Simulation summary

At the PET-OMAD-S (machine-learned potential) level, willemite-II Si3N4 in I-43d (at 1.5 GPa) shows a H − H(P31c) of 75.03 meV/atom.